## CrNbN (space group P4/nmm)
PBEsol results
density of states within about 0.2 eV of the Fermi level: 0.387 states/eV per atom
shear modulus (Hill average): 175.0 GPa
Young's modulus (Hill average): 441.1 GPa
elastic constant C11: 566.9 GPa
elastic constant C12: 267.6 GPa
elastic constant C13: 141.8 GPa

## TaHfS2Se2 (space group P-3m1)
r2SCAN+SOC results
density of states within about 0.2 eV of the Fermi level: 0.417 states/eV per atom

## RhV (space group Cmmm), -3% (001) biaxial strain
WC results
density of states within about 0.2 eV of the Fermi level: 0.772 states/eV per atom
mean Fermi velocity: 2.578 10⁵ m/s

## InRhU (space group P-62m)
N12 results
density of states within about 0.2 eV of the Fermi level: 2.026 states/eV per atom
spin polarisation near the Fermi level: 53.12 %
largest spin moment on one atom: 2.009 μB

## PdAuCu3 (space group C2/c), +4.5% shear strain between [010] and [100]
LDA results
density of states within about 0.2 eV of the Fermi level: 0.303 states/eV per atom

## AlIn2P2Sb (space group P-3m1)
PBEsol results
density of states within about 0.2 eV of the Fermi level: 0.366 states/eV per atom

## yttrium diselenide (YSe2) (space group P4/nmm)
AM05 results
density of states within about 0.2 eV of the Fermi level: 0.157 states/eV per atom

## Zn8AlGa (space group C2/m), -1.5% biaxial strain in the (001) plane
HISS results
density of states within about 0.2 eV of the Fermi level: 0.239 states/eV per atom
mean in-plane stress, positive in tension: -0.743 GPa